According to GGA-PBEsol, Cl diffusion along the Σ13 (431)[1̄11] symmetric tilt grain boundary in bcc Mo (remark: the same calculation in r2SCAN missed its lab check) has a segregation energy referenced to the solute's lowest-energy site in bulk Mo (negative values favor segregation) of -1.50 eV.